a-Ga2O3, Ga atom (neighbours O at 1.87, 1.92, 1.94 and 2.09 Å; H at 1.78 Å; nearest metal Ga at 2.91 Å; 1.78 Å from the defect) at an O vacancy holding one H (charge +1; as H on metal; the missing O was bonded to 3 Ga; nearest metals Ga at 1.8 Å, Ga at 2.2 Å, Ga at 2.3 Å, Ga at 3.1 Å and Ga at 3.6 Å) / LAK on r²SCAN geometries (remark: such values missed their lab check; a learned potential made the glass) / quadrupole coupling C_Q of ⁷¹Ga -15.3 MHz / field-gradient asymmetry η 0.40
amorphous Ga-Zn-O with Ga:Zn = 5:1, Ga atom (bonded to 4 O; to 5 O without the defect; 3.69 Å from the defect) at an O vacancy with one H 3.9 Å away (charge -1; as H on metal; the missing O was bonded to 2 Ga and 2 Zn; the metals nearest to the vacant site are Ga at 1.4 Å, Ga at 1.7 Å, Ga at 2.1 Å, Ga at 3.0 Å and Ga at 3.6 Å) / LAK on r²SCAN geometries (remark: such values missed their lab check; a learned potential made the glass; metals trap two of the electrons) / quadrupole coupling C_Q of ⁷¹Ga -18.5 MHz
amorphous In-Ga-O with In:Ga = 1:2, Ga atom (bonded to 4 O; 2.56 Å from the defect) at an O vacancy holding one H (charge +1; as H on metal; the missing O was bonded to 1 In and 2 Ga; nearest metals Ga at 1.7 Å, In at 2.0 Å, Ga at 2.6 Å, Ga at 3.3 Å and In at 3.4 Å) / r²SCAN (remark: such values missed their lab check; a learned potential made the glass) / quadrupole coupling C_Q of ⁷¹Ga 32.7 MHz / field-gradient asymmetry η 0.31
amorphous Ga-Zn-O with Ga:Zn = 1:1, Ga atom (with a share of the trapped electrons; neighbours O at 1.84, 1.97 and 2.02 Å; nearest metal Zn at 2.33 Å; 2.67 Å from the defect) at interstitial H (charge -1; as a hydroxyl; nearest metals Zn at 2.4 Å, Zn at 2.4 Å, Zn at 2.5 Å, Zn at 2.6 Å and Ga at 2.7 Å) / HSE06 on r²SCAN geometries (remark: such values missed their lab check; a learned potential made the glass; metals trap two of the electrons; includes a lasting rearrangement of the glass) / quadrupole coupling C_Q of ⁷¹Ga -33.7 MHz / field-gradient asymmetry η 0.86
amorphous In-Ga-Zn oxide (In:Ga:Zn = 2:3:1), Ga atom (bonded to 4 O; 2.53 Å from the defect) at interstitial H (charge -1; as H on metal; nearest metals Ga at 1.5 Å, Ga at 2.5 Å, Ga at 2.7 Å, In at 2.9 Å and In at 3.2 Å) / LAK on r²SCAN geometries (remark: such values missed their lab check; a learned potential made the glass; usually not the lowest form at this charge) / quadrupole coupling C_Q of ⁷¹Ga -22.5 MHz
amorphous In-Ga-Zn oxide (In:Ga:Zn = 1:4:1), Ga atom (bonded to 4 O; 3.78 Å from the defect) at an O vacancy holding one H (charge -1; as H on metal; the missing O was bonded to 1 In, 2 Ga and 1 Zn; nearest metals Zn at 2.1 Å, In at 2.2 Å, Ga at 2.2 Å, Ga at 2.8 Å and Zn at 3.1 Å) / LAK on r²SCAN geometries (remark: such values missed their lab check; a learned potential made the glass; it may ionize in a larger cell; metals trap two of the electrons, and in HSE06 such forms are almost never as stable as charge +1) / quadrupole coupling C_Q of ⁷¹Ga -5.0 MHz
amorphous Ga-Zn-O with Ga:Zn = 2:1, Ga atom (neighbours O at 1.90, 1.98, 2.00 and 2.04 Å; H at 1.57 Å; nearest metal Ga at 2.89 Å; 1.57 Å from the defect) at interstitial H (charge -1; as H on metal; nearest metals Ga at 1.6 Å, Ga at 2.5 Å, Ga at 2.9 Å, Ga at 3.0 Å and Ga at 3.2 Å) / HSE06 on r²SCAN geometries (remark: such values missed their lab check; a learned potential made the glass; usually not the lowest form at this charge) / quadrupole coupling C_Q of ⁷¹Ga -34.6 MHz / field-gradient asymmetry η 0.81
amorphous In-Ga-O with In:Ga = 1:5, Ga atom (bonded to 4 O; 3.79 Å from the defect) at interstitial H (charge -1; as H on metal; nearest metals Ga at 1.5 Å, Ga at 3.0 Å, Ga at 3.0 Å, Ga at 3.2 Å and Ga at 3.3 Å) / r²SCAN (remark: such values missed their lab check; a learned potential made the glass; usually not the lowest form at this charge) / quadrupole coupling C_Q of ⁷¹Ga 23.0 MHz / field-gradient asymmetry η 0.42
amorphous In-Ga-Zn oxide (In:Ga:Zn = 3:2:1), Ga atom (bonded to 4 O; 3.36 Å from the defect) at an O vacancy (charge +2; the missing O was bonded to 3 In; nearest metals In at 2.0 Å, In at 2.3 Å, In at 2.4 Å, Ga at 3.1 Å and Ga at 3.4 Å) / r²SCAN (remark: such values missed their lab check; a learned potential made the glass; the sign means little, as η is near 1) / quadrupole coupling C_Q of ⁷¹Ga 9.4 MHz / field-gradient asymmetry η 0.94
amorphous In-Ga-O with In:Ga = 1:1, Ga atom (bonded to 5 O; 3.75 Å from the defect) at an O vacancy with one H 3.0 Å away (charge +1; as H on metal; the missing O was bonded to 2 In and 2 Ga; the metals nearest to the vacant site are In at 2.2 Å, Ga at 2.4 Å, Ga at 2.4 Å, In at 2.8 Å and Ga at 3.4 Å) / HSE06 on r²SCAN geometries (remark: such values missed their lab check; a learned potential made the glass) / quadrupole coupling C_Q of ⁷¹Ga 13.3 MHz
amorphous In-Ga oxide (In:Ga = 2:1), Ga atom (bonded to 5 O; 2.78 Å from the defect) at interstitial H (charge -1; as a hydroxyl; nearest metals In at 2.6 Å, In at 2.6 Å, In at 2.6 Å, Ga at 2.8 Å and In at 2.9 Å) / r²SCAN (remark: such values missed their lab check; a learned potential made the glass; it may ionize in a larger cell; metals trap two of the electrons, and in HSE06 such forms are almost never as stable as charge +1) / quadrupole coupling C_Q of ⁷¹Ga -6.5 MHz / field-gradient asymmetry η 0.53
amorphous In-Ga-Zn oxide (In:Ga:Zn = 1:2:1), Ga atom (bonded to 4 O; 2.69 Å from the defect) at an O vacancy (charge +2; the missing O was bonded to 2 Ga and 1 Zn; nearest metals Ga at 2.5 Å, Zn at 2.7 Å, Ga at 2.7 Å, Ga at 2.9 Å and Ga at 3.1 Å) / HSE06 on r²SCAN geometries (remark: such values missed their lab check; a learned potential made the glass) / quadrupole coupling C_Q of ⁷¹Ga 28.9 MHz